SmAgGe (space group P-62m) | DFT-PBE | density ρ 8.38 g/cc | formation energy ΔE<sub>cp</sub> relative to the most competing phases -69 meV per atom | DOS at the Fermi level 0.13 per eV per atom
UO3 (space group P212121) | r²SCAN+rVV10 | density ρ 8.99 g/cc | formation energy ΔE<sub>cp</sub> relative to the most competing phases -82 meV per atom | E<sub>coh</sub> per atom 6.88 eV per atom [experiment: density = 8.85 g/cm³ (η, X-ray)]